First-principles data

1. zinc oxide, interstitial hydrogen (H_i), most stable configuration on the diffusion path: r²SCAN (remark: a rival form or path lies close; not checked against measurements) min eig(Pij), elastic dipole tensor, q = +1, EF − E_VBM = 0 (positive for expansion) 8.6 eV, intermediate principal value of the force dipole tensor (elastic dipole, positive for dilation of the crystal) in the +1 charge state, EF at the valence band top 9.0 eV, maximum principal elastic dipole, charge +1, EF − E_VBM = 0 (positive for expansion) 9.0 eV
2. N occupying the oxygen site in amorphous 5:1:6 In-Ga-Zn oxide, O site originally coordinated by Ga (1.83 Å), Zn (1.90 Å) and In (2.20 Å), EF at the CBM, referenced to ½N2 and ½O2: HISS (remark: a learned potential made the glass; not checked against measurements, and a related check on crystals missed; a single hole may be bound too weakly; one site in one model) ΔEf (charge 0) 4.18 eV
3. amorphous In-Zn-O with In:Zn = 2:1, O atom (bonded to 3 In and 1 Zn at 1.94 to 2.26 Å), quenched, defect-free, sample ID 1: r²SCAN (remark: such values missed their lab check; a learned potential made the glass) NQCC C_Q for ¹⁷O 2.72 MHz, η (EFG) 0.13
4. half-Heusler NiMgSb in F-43m, #216: r²SCAN+SOC + Boltzmann transport (remark: the same calculation in r2SCAN missed its lab check) EMFP at 295 K (ρλ product / phonon-limited resistivity) 12.0 nm, current-weighted electron MFP at 295 K 13.1 nm
5. gallium nitride, platinum dopant on a gallium site (Pt_Ga), charge 0, spin 3/2, about C3v symmetry, nucleus: Pt with 4 N at 2.09 to 2.10 Å, part of the defect and with the most spin: HSE06 (remark: transition-metal guests' couplings missed their lab check; the orbital term is left out, and may be large) b(¹⁹⁵Pt) (A∥ = a_iso + 2b) 2.07 MHz
6. Pca2_1 HfO2 (001) slab in vacuum (3 cation layers), polarization along c, 1 F⁻ adsorbed on the positive surface and 1 O replaced by F on the negative surface per 26 Å² cell: r²SCAN+rVV10 (remark: not checked against measurements) surface stress f along the 5.01 Å cell axis (f > 0 for tension) 1.74 N/m, surface stress f⊥ (perpendicular to the 5.01 Å cell edge, positive for tension) -0.58 N/m, shear surface stress along the 5.01 Å cell edge (absolute value) 2.57 N/m
7. the gas-phase oxidative addition MoCp(CO)(NO) + CH4 → MoH(CH3)Cp(CO)(NO): PBE0-D3(BJ)//ωB97X-D3(BJ) (ωB97X-V for some structures) (remark: the same calculation in ωB97M-V missed its lab check on transition metals' reaction enthalpies) enthalpy change from reactants to products at 298 K -35.8 kJ mol⁻¹
8. SiO2 (amorphous, Si-CH3 surface density 4.1/nm²), reaction Mo(CO)6 → MoC6O6(CH3)* (in which the surface's Si-C bond parts, with what it took from the surface in brackets), surface cell area 1.45 nm²: HSE06-D3(BJ)//r²SCAN+rVV10 (remark: r2SCAN+rVV10 missed its lab check on barriers; may include the release of crowding strain; one patch of a glass that a learned potential made; the slab may have a lower form) activation barrier from the adsorbed state 3.63 eV, saddle-point energy relative to the isolated reactants 2.97 eV